DFT results

Crystal; Symmetry; Theory; Result
AgFeCl₅; C2/c; r2SCAN+U+rVV10; "largest sphere-integrated spin magnetic moment 3.85 μB; altermagnetic stabilisation energy, min E_other − min E_AM -28 meV per magnetic atom"
Cu9V4O18Cl2; P-1; r2SCAN+U; "per-atom electron population of the occupied Cl(3p) states 5.7; chlorine 3p band centre (filled states only, valence band top at zero) -1.28 eV"